| Crystal | Symmetry | Case | Functional | Remark | Substitution energy [eV] |
|---|---|---|---|---|---|
| ordered Mg0.5Zn0.5S | No. 115 | Cu_Mg, 1-in-8 replacement | PET-OMat-S (machine-learned potential) | - | 2.8 |
| InSbTe2 | P4/mmm | Pb substituting for Sb, 1 in 8 | r²SCAN+SOC | doubtful: it includes the strain energy of another functional's geometry | -0.5 |
| bixbyite In2O3 | No. 206 | Sr_In (site 2 of 2), 1-in-16 replacement | SevenNet-0 (machine-learned potential) | - | -1.5 |
| MgSc2Ru4Al | No. 123 | Sn_Al, 1-in-4 replacement | MS-B86bl | doubtful: it includes the strain energy of another functional's geometry | 0.3 |
| LaAg3Al2 | No. 191 | Si_Al, 1-in-12 replacement | r²SCAN+SOC | doubtful: it includes the strain energy of another functional's geometry | 0.5 |
| Sr3GaSb3 | P21/c | Zn substituting for Ga (site 1 of 2), 1 in 8 | BLYP | doubtful: it includes the strain energy of another functional's geometry | -0.1 |
| tungstenite (WS2) | No. 194 | Ir_W, 1-in-8 replacement | SevenNet-0+D3(BJ) (machine-learned potential) | - | 2.0 |
| CsCl-type NiAl | - | Ag_Al, 1-in-16 replacement | MACE-MPA-0 (machine-learned potential) | - | 1.6 |
| CdGa4Sb4Se | No. 8 | Te_Sb (site 2 of 4), 1-in-12 replacement | WC | doubtful: it includes the strain energy of another functional's geometry | 0.2 |
| Ca2Pt4GaSi3 | No. 21 | Al_Si (5-fold site), 1-in-9 replacement | DFT-HSE06 | doubtful: it includes the strain energy of another functional's geometry | -0.2 |
| kusachiite (Bi2CuO4) | - | Se_O, 1-in-16 replacement | DFT-HSE06 | not the ground state; doubtful: it includes the strain energy of another functional's geometry | 2.8 |
| Ti2AlN MAX phase | - | F_N, 1-in-8 replacement | DFT-r2SCAN | - | 1.0 |